First-principles data

* orthorhombic Sn$_{2}$PbBaO$_{6}$ (Amm2): PBE0 computed band gap 3.0 eV
* orthorhombic NiCoGe$_{2}$ (Pmn2$_{1}$), in the unit cell of CoNiSi$_{2}$: GGA-PBE computed band gap 0.0 eV